HSE06 run on Zn(NH3)2Se4 [P21] finished: calculated bandgap = 1.86 eV
r2SCAN run on Ba4Zn3In [I4/mmm] finished: density of states at the Fermi level = 0.72 per eV per atom
r2SCAN run on Sr2Pt4CuSn3 [P-4m2] finished: mean Sr Bader volume = 18.8 Å³, mean Pt Bader volume = 26.6 Å³, mean Cu Bader volume = 15.5 Å³, mean Sn Bader volume = 20.6 Å³
r2SCAN+rVV10 run on C12H26N2O10 [P-1] finished: calculated smallest direct band-gap energy Eg,dir = 5.12 eV
r2SCAN run on ZrAsSe [P4/nmm] finished: volume-normalized absorption cross section of a small nanosphere in water (400–700 nm) = 11 μm²/μm³, volume-normalized absorption cross section of a small nanosphere in water (700–1350 nm) = 7.0 μm²/μm³
HSE06 run on Pb3CuGe5O14 [C2/c] finished: calculated bandgap = 3.69 eV
r2SCAN with spin–orbit coupling run on RbGeI3 [P212121] finished: spin splitting ΔEVB = 14 meV, spin splitting ΔCB = 11 meV
r2SCAN run on Zr2ZnAl2 [C2/m] finished: plasma energy ħω_p = 2.69 eV, RMS Fermi velocity = 2.80 ×10⁵ m/s, ρλ = 21.3 ×10⁻¹⁶ Ω m², smallest principal plasma frequency = 2.19 eV, largest principal value of ωp = 3.21 eV, ρλ along the most favorable axis = 15.5 ×10⁻¹⁶ Ω m²
r2SCAN+rVV10 run on CsYCoS3 [Cmcm] finished: maximum local spin magnetic moment μ_spin within a sphere = 2.26 μB
r2SCAN+rVV10 run on BaPbSn2Se4 [P2/m] finished: formation energy from the elements = -0.94 eV/atom
r2SCAN+rVV10 run on Sb2TeSe2 [R-3m] finished: Pugh's ratio B/G = 1.62, vl = 3.20 km/s, shear wave velocity = 1.86 km/s, average sound velocity = 2.07 km/s, Debye characteristic temperature = 200 K, lower limit of lattice thermal conductivity = 0.41 W/mK
r2SCAN run on IrPt2Al3 [P4/mmm] finished: closest Ir–Al contact distance = 2.60 angstrom, closest Pt–Al contact distance = 2.67 angstrom